Calculated properties

orthorhombic MnFe6Si (space group Cmmm) by r²SCAN → volume 12 Å³ per atom
cubic PtCuAl2 (space group Fm-3m), (110) surface plane by RPBE → adsorption energy of H by RPBE 0.17 eV, adsorption energy of CO by RPBE -0.34 eV, adsorption energy of H less that of CO by RPBE 0.51 eV
cubic Ni3Zn (space group Pm-3m), (100) surface plane by r²SCAN → surface energy 2.1 J/m²
tetragonal ordered Ba0.75Sr0.25F2 (space group I4/mmm) by r²SCAN → volume 19 Å³ per atom
CaCu2Si2 (space group I4/mmm), (103) surface by r²SCAN → surface energy 1.2 J/m²
rhombohedral CdTiO3 (space group R3c) by r²SCAN → bulk modulus 150 GPa [experiment: CdTiO3 (phase not stated): bulk modulus 214 GPa]
orthorhombic U3As5S (space group Pmmn) by r²SCAN → formation energy -1.1 eV per atom
tetragonal ordered Sr0.75Ca0.25O2 (space group P4/mmm), (100) surface plane by r²SCAN (remark: perhaps lowered by a distortion) → surface energy 0.6 J/m²
triclinic Y5TaWO12 (space group P-1) by r²SCAN → density 6.56 g/cm³, energy above competing phases 37 meV/atom, cohesive energy 7.22 eV/atom
monoclinic NiInAlBr6 (space group P2_1/m) by HSE → calculated least direct gap 3.22 eV, calculated band gap with spin-orbit coupling 3.00 eV
rhombohedral Ti5Fe2Ru8Sn2Si3 (space group R-3m), (01-12) surface plane by r2SCAN+rVV10 → surface energy 3.0 J/m²
tetragonal Cs4Li3TaAs4 (space group I-42m) by r2SCAN+rVV10 → bulk modulus 25 GPa
In5P8S5 (space group C2) by HSE → calculated least direct gap 1.16 eV, calculated band gap with spin-orbit coupling 1.14 eV
hexagonal Sc2Hf3O3 (space group P6_3/mmc), (0001) surface plane by r²SCAN → surface energy 0.9 J/m²
rhombohedral MgTiN2 (space group R-3m), (10-14) surface plane, slab: large by the study of adsorption in HSE06 (starting from r2SCAN+rVV10's structures) → adsorption energy of CO by HSE06 -0.23 eV
Ti6C5F (space group P-3m1) by r²SCAN → net magnetic moment 0.0 μB per atom